Simulation summary

Calculations on an O atom (bonded to 1 In, 1 Ga and 1 Zn; 3.55 Å from the defect) at interstitial H (charge -1; as a hydroxyl; nearest metals Ga at 2.5 Å, In at 2.6 Å, Zn at 2.8 Å, In at 3.0 Å and In at 3.1 Å) in reduced-density amorphous InGaZnO₄ (ρ = 5.24 g cm⁻³) with DFT (r2SCAN) (remark: not checked against measurements; a learned potential made the glass; metals trap two of the electrons, and in HSE06 such forms are almost never as stable as charge +1; without the cell's charged background, about 0.2 eV higher per unit of positive charge; with the core hole its sign may differ) yield an initial-state O 1s binding-energy shift (relative to its element's mean in the defect-free film) of -0.03 eV and an initial-state O 1s binding-energy shift (relative to the same atom without the defect) of 0.13 eV.
Calculations on an O atom (bonded to 3 In; 3.27 Å from the defect) at an O vacancy (charge 0; the missing O was bonded to 4 In; nearest metals In at 1.8 Å, In at 2.2 Å, In at 2.9 Å, In at 3.0 Å and In at 3.1 Å) in amorphous In2O3 with DFT (r2SCAN) (remark: not checked against measurements; a learned potential made the glass; it may ionize in a larger cell; includes a lasting rearrangement of the glass; with the core hole its sign may differ) yield an initial-state O 1s binding-energy shift (relative to its element's mean in the defect-free film) of -0.28 eV and an initial-state O 1s binding-energy shift (relative to the same atom without the defect) of -0.18 eV.
Calculations on an O atom (bonded to 2 In and 1 Ga; 3.89 Å from the defect) at interstitial H (charge -1; as a hydroxyl; nearest metals In at 2.5 Å, In at 2.7 Å, Zn at 2.8 Å, Zn at 2.8 Å and In at 2.9 Å) in amorphous InGaZnO_x (In/Ga/Zn molar ratio 2/1/1) with DFT (r2SCAN) (remark: not checked against measurements; a learned potential made the glass; the structure isn't a minimum in HSE06; metals trap two of the electrons, and in HSE06 such forms are almost never as stable as charge +1; includes a lasting rearrangement of the glass; without the cell's charged background, about 0.2 eV higher per unit of positive charge; with the core hole its sign may differ) yield an initial-state O 1s binding-energy shift (relative to its element's mean in the defect-free film) of -0.01 eV and an initial-state O 1s binding-energy shift (relative to the same atom without the defect) of 0.18 eV.
Calculations on an O atom (bonded to 1 Ga and 3 Zn; 3.88 Å from the defect) at interstitial H (charge -1; as a hydroxyl; nearest metals Ga at 2.4 Å, Zn at 2.4 Å, Zn at 2.6 Å, Zn at 2.7 Å and Zn at 2.9 Å) in amorphous InGaZnO_x (In/Ga/Zn molar ratio 2/1/2) with DFT (r2SCAN) (remark: not checked against measurements; a learned potential made the glass; metals trap two of the electrons, and in HSE06 such forms are almost never as stable as charge +1; includes a lasting rearrangement of the glass; without the cell's charged background, about 0.2 eV higher per unit of positive charge; with the core hole its sign may differ) yield an initial-state O 1s binding-energy shift (relative to its element's mean in the defect-free film) of 0.51 eV and an initial-state O 1s binding-energy shift (relative to the same atom without the defect) of -0.02 eV.
Calculations on an O atom (bonded to 1 Ga and 2 Zn; 3.16 Å from the defect) at an O vacancy (charge +2; the missing O was bonded to 1 In and 2 Zn; nearest metals In at 2.3 Å, Zn at 2.6 Å, Zn at 2.9 Å, Zn at 2.9 Å and Zn at 3.1 Å) in amorphous InGaZnO_x (In/Ga/Zn molar ratio 1/3/6) with DFT (r2SCAN) (remark: not checked against measurements; a learned potential made the glass; without the cell's charged background, about 0.2 eV higher per unit of positive charge; with the core hole its sign may differ) yield an initial-state O 1s binding-energy shift (relative to its element's mean in the defect-free film) of -0.14 eV and an initial-state O 1s binding-energy shift (relative to the same atom without the defect) of 0.12 eV.
Calculations on an O atom (bonded to 2 In and 1 Ga; 2.69 Å from the defect) at an O vacancy (charge 0; the missing O was bonded to 1 In and 2 Ga; nearest metals Ga at 1.3 Å, Ga at 1.6 Å, In at 2.2 Å, In at 3.4 Å and Ga at 3.4 Å) in amorphous InGaZnO_x (In/Ga/Zn molar ratio 1/4/1) with DFT (r2SCAN) (remark: not checked against measurements; a learned potential made the glass; with the core hole its sign may differ) yield an initial-state O 1s binding-energy shift (relative to its element's mean in the defect-free film) of -0.23 eV and an initial-state O 1s binding-energy shift (relative to the same atom without the defect) of 0.09 eV.
With DFT (r2SCAN), we obtain for an O atom (bonded to 2 In, 1 Ga and 1 Zn; 3.99 Å from the defect) at interstitial H (charge -1; as H on metal; nearest metals Zn at 1.9 Å, In at 1.9 Å, In at 2.1 Å, In at 3.2 Å and In at 3.3 Å) in amorphous InGaZnO_x (In/Ga/Zn molar ratio 2/2/1) (remark: not checked against measurements; a learned potential made the glass; usually not the lowest form at this charge; without the cell's charged background, about 0.2 eV higher per unit of positive charge; with the core hole its sign may differ) an initial-state O 1s binding-energy shift (relative to its element's mean in the defect-free film) of -0.21 eV and an initial-state O 1s binding-energy shift (relative to the same atom without the defect) of -0.09 eV.
Calculations on an O atom (bonded to 4 In; 2.70 Å from the defect) at interstitial H (charge -1; as H on metal; nearest metals In at 1.8 Å, In at 2.1 Å, Zn at 2.3 Å, In at 3.2 Å and In at 3.3 Å) in amorphous InGaZnO_x (In/Ga/Zn molar ratio 5/1/3) with DFT (r2SCAN) (remark: not checked against measurements; a learned potential made the glass; usually not the lowest form at this charge; includes a lasting rearrangement of the glass; without the cell's charged background, about 0.2 eV higher per unit of positive charge; with the core hole its sign may differ) yield an initial-state O 1s binding-energy shift (relative to its element's mean in the defect-free film) of -0.37 eV and an initial-state O 1s binding-energy shift (relative to the same atom without the defect) of -0.16 eV.
Calculations on an O atom (bonded to 1 In and 3 Zn; 2.96 Å from the defect) at an O vacancy holding one H (charge +1; as H on metal; the missing O was bonded to 4 In; nearest metals In at 1.9 Å, In at 2.3 Å, In at 2.3 Å, In at 2.4 Å and In at 3.8 Å) in amorphous InGaZnO_x (In/Ga/Zn molar ratio 5/1/6) with DFT (r2SCAN) (remark: not checked against measurements; a learned potential made the glass; without the cell's charged background, about 0.2 eV higher per unit of positive charge; with the core hole its sign may differ) yield an initial-state O 1s binding-energy shift (relative to its element's mean in the defect-free film) of 0.52 eV and an initial-state O 1s binding-energy shift (relative to the same atom without the defect) of 0.10 eV.
Calculations on an O atom (bonded to 2 In and 1 Zn; 1.76 Å from the defect) at interstitial H (charge -1; as a hydroxyl; nearest metals Zn at 2.5 Å, Zn at 2.5 Å, In at 2.6 Å, In at 2.9 Å and In at 3.0 Å) in amorphous InGaZnO_x (In/Ga/Zn molar ratio 4/2/3) with DFT (r2SCAN) (remark: not checked against measurements; a learned potential made the glass; it may ionize in a larger cell; metals trap two of the electrons, and in HSE06 such forms are almost never as stable as charge +1; without the cell's charged background, about 0.2 eV higher per unit of positive charge; with the core hole its sign may differ) yield an initial-state O 1s binding-energy shift (relative to its element's mean in the defect-free film) of 0.11 eV and an initial-state O 1s binding-energy shift (relative to the same atom without the defect) of 0.38 eV.
Calculations on an O atom (bonded to 2 In and 1 Ga; 3.13 Å from the defect) at an O vacancy holding one H (charge +1; as H on metal; the missing O was bonded to 3 In and 1 Ga; nearest metals Ga at 1.9 Å, In at 2.2 Å, In at 2.5 Å, In at 2.8 Å and In at 3.2 Å) in amorphous oxide of In and Ga in the atomic ratio 1:1 with DFT (r2SCAN) (remark: not checked against measurements; a learned potential made the glass; without the cell's charged background, about 0.2 eV higher per unit of positive charge; with the core hole its sign may differ) yield an initial-state O 1s binding-energy shift (relative to its element's mean in the defect-free film) of 0.69 eV and an initial-state O 1s binding-energy shift (relative to the same atom without the defect) of 0.14 eV.
Calculations on an O atom (bonded to 3 Ga; 3.85 Å from the defect) at an O vacancy (charge 0; the missing O was bonded to 3 Ga; nearest metals Ga at 1.7 Å, Ga at 1.9 Å, Ga at 3.1 Å, Ga at 3.2 Å and Ga at 3.7 Å) in amorphous Ga2O3 with DFT (r2SCAN) (remark: not checked against measurements; a learned potential made the glass; includes a lasting rearrangement of the glass; with the core hole its sign may differ) yield an initial-state O 1s binding-energy shift (relative to its element's mean in the defect-free film) of 0.65 eV and an initial-state O 1s binding-energy shift (relative to the same atom without the defect) of 0.09 eV.
Calculations on an O atom (bonded to 1 In and 2 Ga; 2.87 Å from the defect) at an O vacancy holding two H (charge 0; as two H on metals; the missing O was bonded to 2 In, 1 Ga and 1 Zn; nearest metals In at 2.1 Å, In at 2.1 Å, Ga at 2.3 Å, Zn at 2.8 Å and Ga at 3.3 Å) in amorphous In-Ga-Zn oxide (In:Ga:Zn = 3:1:2) with DFT (r2SCAN) (remark: not checked against measurements; a learned potential made the glass; includes a lasting rearrangement of the glass; with the core hole its sign may differ) yield an initial-state O 1s binding-energy shift (relative to its element's mean in the defect-free film) of 0.40 eV and an initial-state O 1s binding-energy shift (relative to the same atom without the defect) of 0.12 eV.
With DFT (r2SCAN), we obtain for an O atom (neighbours Ga at 1.82 Å (which has 4 O), Zn at 1.92 Å (4 O), Zn at 1.95 Å (3 O); 3.47 Å from the defect) at an O vacancy (charge 0; the missing O was bonded to 2 In and 2 Zn; nearest metals Zn at 1.7 Å, In at 2.2 Å, In at 2.6 Å, Zn at 3.0 Å and Ga at 3.1 Å) in amorphous In-Ga-Zn oxide (In:Ga:Zn = 1:1:2) (remark: not checked against measurements; a learned potential made the glass; with the core hole its sign may differ) an initial-state O 1s binding-energy shift (relative to its element's mean in the defect-free film) of -0.50 eV and an initial-state O 1s binding-energy shift (relative to the same atom without the defect) of -1.10 eV.
With DFT (r2SCAN), we obtain for an O atom (bonded to 1 Ga and 3 Zn; 2.90 Å from the defect) at an O vacancy holding one H (charge -1; as H on metal; the missing O was bonded to 4 Zn; nearest metals Zn at 1.9 Å, Zn at 2.1 Å, Zn at 2.1 Å, Zn at 2.8 Å and Zn at 3.0 Å) in amorphous InGaZnO_x (In/Ga/Zn molar ratio 1/1/4) (remark: not checked against measurements; a learned potential made the glass; it may ionize in a larger cell; metals trap two of the electrons, and in HSE06 such forms are almost never as stable as charge +1; without the cell's charged background, about 0.2 eV higher per unit of positive charge; with the core hole its sign may differ) an initial-state O 1s binding-energy shift (relative to its element's mean in the defect-free film) of -0.03 eV and an initial-state O 1s binding-energy shift (relative to the same atom without the defect) of 0.05 eV.
Calculations on an O atom (bonded to 1 In and 3 Zn; 3.01 Å from the defect) at interstitial H (charge -1; as a hydroxyl; nearest metals Zn at 2.5 Å, Zn at 2.6 Å, In at 2.7 Å, In at 2.9 Å and Zn at 2.9 Å) in amorphous In-Ga-Zn oxide (In:Ga:Zn = 2:1:3) with DFT (r2SCAN) (remark: not checked against measurements; a learned potential made the glass; it may ionize in a larger cell; metals trap two of the electrons, and in HSE06 such forms are almost never as stable as charge +1; without the cell's charged background, about 0.2 eV higher per unit of positive charge; with the core hole its sign may differ) yield an initial-state O 1s binding-energy shift (relative to its element's mean in the defect-free film) of 0.31 eV and an initial-state O 1s binding-energy shift (relative to the same atom without the defect) of 0.13 eV.
With DFT (r2SCAN), we obtain for an O atom (bonded to 2 In and 2 Zn; 3.27 Å from the defect) (the lower in shift of 2 such) at an O vacancy holding one H (charge +1; as H on metal; the missing O was bonded to 3 In and 1 Zn; nearest metals In at 2.0 Å, In at 2.3 Å, In at 2.5 Å, Zn at 2.6 Å and Zn at 2.6 Å) in amorphous oxide of In and Zn in the atomic ratio 1:1 (remark: not checked against measurements; a learned potential made the glass; without the cell's charged background, about 0.2 eV higher per unit of positive charge; with the core hole its sign may differ) an initial-state O 1s binding-energy shift (relative to its element's mean in the defect-free film) of -0.14 eV and an initial-state O 1s binding-energy shift (relative to the same atom without the defect) of -0.07 eV.
With DFT (r2SCAN), we obtain for an O atom (bonded to 3 In; to 4 In without the defect; 1.80 Å from the defect) at interstitial H (charge +1; as a hydroxyl; nearest metals In at 2.7 Å, In at 2.8 Å, In at 2.8 Å, In at 3.0 Å and In at 3.0 Å) in amorphous oxide of In and Ga in the atomic ratio 3:1 (remark: not checked against measurements; a learned potential made the glass; includes a lasting rearrangement of the glass; without the cell's charged background, about 0.2 eV higher per unit of positive charge; with the core hole its sign may differ) an initial-state O 1s binding-energy shift (relative to its element's mean in the defect-free film) of -0.17 eV and an initial-state O 1s binding-energy shift (relative to the same atom without the defect) of -0.21 eV.
Calculations on an O atom (bonded to 2 Ga and 1 Zn; 3.07 Å from the defect) at an O vacancy (charge 0; the missing O was bonded to 1 In and 3 Ga; nearest metals Ga at 1.4 Å, Ga at 1.5 Å, Ga at 2.4 Å, In at 2.4 Å and Ga at 3.2 Å) in amorphous InGaZnO_x (In/Ga/Zn molar ratio 1/3/2) with DFT (r2SCAN) (remark: not checked against measurements; a learned potential made the glass; with the core hole its sign may differ) yield an initial-state O 1s binding-energy shift (relative to its element's mean in the defect-free film) of 0.33 eV and an initial-state O 1s binding-energy shift (relative to the same atom without the defect) of -0.30 eV.
Calculations on an O atom (bonded to 2 In, 1 Ga and 1 Zn; 3.52 Å from the defect) at an O vacancy (charge +2; the missing O was bonded to 2 In, 1 Ga and 1 Zn; nearest metals Zn at 1.9 Å, In at 2.3 Å, In at 2.5 Å, Ga at 2.5 Å and Ga at 3.6 Å) in amorphous InGaZnO_x (In/Ga/Zn molar ratio 10/1/1) with DFT (r2SCAN) (remark: not checked against measurements; a learned potential made the glass; without the cell's charged background, about 0.2 eV higher per unit of positive charge; with the core hole its sign may differ) yield an initial-state O 1s binding-energy shift (relative to its element's mean in the defect-free film) of 0.12 eV and an initial-state O 1s binding-energy shift (relative to the same atom without the defect) of 0.01 eV.
With DFT (r2SCAN), we obtain for an O atom (bonded to 2 In and 1 Ga; 3.23 Å from the defect) at interstitial H (charge -1; as H on metal; nearest metals In at 1.9 Å, In at 2.2 Å, In at 2.5 Å, In at 2.6 Å and Zn at 3.2 Å) in amorphous InGaZnO_x (In/Ga/Zn molar ratio 4/1/1) (remark: not checked against measurements; a learned potential made the glass; usually not the lowest form at this charge; includes a lasting rearrangement of the glass; without the cell's charged background, about 0.2 eV higher per unit of positive charge; with the core hole its sign may differ) an initial-state O 1s binding-energy shift (relative to its element's mean in the defect-free film) of -0.04 eV and an initial-state O 1s binding-energy shift (relative to the same atom without the defect) of 0.01 eV.
With DFT (r2SCAN), we obtain for an O atom (bonded to 2 In, 1 Ga and 1 Zn; 3.47 Å from the defect) at interstitial H (charge +1; as a hydroxyl; nearest metals In at 2.7 Å, In at 2.8 Å, In at 2.9 Å, In at 2.9 Å and In at 3.0 Å) in amorphous InGaZnO_x (In/Ga/Zn molar ratio 2/3/1) (remark: not checked against measurements; a learned potential made the glass; without the cell's charged background, about 0.2 eV higher per unit of positive charge; with the core hole its sign may differ) an initial-state O 1s binding-energy shift (relative to its element's mean in the defect-free film) of 0.04 eV and an initial-state O 1s binding-energy shift (relative to the same atom without the defect) of 0.10 eV.